First-principles data

1. amorphous InGaZnO4, O atom (neighbours Ga at 1.94 Å (which has 4 O), Zn at 1.98 Å (5 O), In at 2.16 Å (6 O), In at 2.17 Å (6 O); 2.43 Å from the defect) at interstitial H (charge -1; as H on metal; nearest metals Ga at 1.6 Å, Zn at 1.8 Å, Ga at 2.9 Å, In at 3.0 Å and Ga at 3.2 Å): DFT (r2SCAN) (remark: such values missed their lab check; a learned potential made the glass; usually not the lowest form at this charge) ¹⁷O C_Q 2.42 MHz, asymmetry η$_Q$ of the quadrupole coupling tensor 0.68